DFT-PBEsol predicts that a neutral Sn-site vacancy (site 2 of 2) in Pb3 S4 Se1 Sn2 in Imm2 (30-atom supercell) has a computed gap between filled and empty levels of 0.000 eV.
rev-vdW-DF2 predicts that a 2D sheet of Ag1 Ga2 S5 Sb1 in P3m1 (thickness 1 layer) has a mean distance to the nearest neighbour of 2.406 Å, a height between the outermost atoms of 12.72 Å and a lattice constant a of 3.808 Å.